DFT results

Ga3AlPAs3 in Pmm2, #25, Cd replacing Ga (next to 3 As and 1 P), 1 in 12 by HSE06 (remark: doubtful: it includes the strain energy of another functional's geometry) -> energy of substitution 1.61 eV
PdAu4Ag4 in I4/mmm, #139 by EAM (force field) -> second-order elastic constant C44 52.27 GPa, polycrystalline Poisson's ratio ν (Hill average) 0.384, longitudinal sound speed in the polycrystalline material 3.548 km s⁻¹, polycrystalline shear wave velocity 1.538 km s⁻¹, θ_D from elastic constants 202.9 K